Calculated properties

At the DFT-r2SCAN level, P substituting for Si in Zr2TaSiC4 (space group P3m1) (1 in 4) shows an a-axis lattice constant of 3.394 Å, a unit-cell edge length c of 11.46 Å, an average distance from the impurity site to the 4 nearest atoms of 1.950 Å and a per-atom volume change ΔV/V_0 of -0.113 %. At the DFT-r2SCAN level, Pb substituting for La in La2CuO4 (space group Cmce) (1 in 8) shows an a-axis lattice constant of 5.312 Å, a lattice parameter b of 13.31 Å, a unit-cell edge length c of 5.354 Å, an average distance from the impurity site to the 8 nearest atoms of 2.762 Å and a per-atom volume change ΔV/V_0 of -0.635 %. According to r2SCAN+D3(BJ), ZrS2 (space group P63mc) has an a-axis lattice constant of 3.676 Å and a unit-cell edge length c of 11.80 Å. According to DFT-r2SCAN, Ti substituting for V (site 4 of 7) in V15W (space group Cmmm) (6.67% Ti) has an a-axis lattice constant of 6.016 Å, a lattice parameter b of 8.587 Å, a unit-cell edge length c of 8.449 Å, an average distance from the impurity site to the 8 nearest atoms of 2.638 Å and a per-atom volume change ΔV/V_0 of 1.615 %. According to DFT-r2SCAN, lead incorporated on the yttrium sublattice (site 2 of 2) in hexagonal yttrium indium oxide (space group P6₃cm, hexagonal) (1 out of 6) has an a-axis lattice constant of 6.306 Å, a unit-cell edge length c of 12.37 Å, an average distance from the impurity site to the 7 nearest atoms of 2.452 Å and a per-atom volume change ΔV/V_0 of 1.058 %. According to DFT-r2SCAN, phosphorus incorporated on the silicon sublattice (site 1 of 3) in Ge₇Si₃ (space group Cm, monoclinic) (1 out of 9) has an a-axis lattice constant of 13.10 Å, a lattice parameter b of 3.968 Å, a unit-cell edge length c of 9.672 Å, an average distance from the impurity site to the 4 nearest atoms of 2.413 Å and a per-atom volume change ΔV/V_0 of -0.113 %. At the DFT-r2SCAN level, Pd₃In (space group Fmmm, orthorhombic) shows an a-axis lattice constant of 5.834 Å, a lattice parameter b of 5.836 Å, a unit-cell edge length c of 7.550 Å, a density ρ of 11.22 g cm⁻³, a mean nearest-neighbor separation of 2.796 Å and an average distance from In to its 12 nearest neighbors of 2.837 Å. According to DFT-HSE06, nitrogen incorporated on the oxygen sublattice in KAlC₂O₆ (space group R3̄, rhombohedral) (with 4.17% nitrogen) has an a-axis lattice constant of 4.710 Å, a unit-cell edge length c of 18.11 Å, a d_avg (doped site to nearest atom) of 1.307 Å and a per-atom volume change ΔV/V_0 of 0.774 %.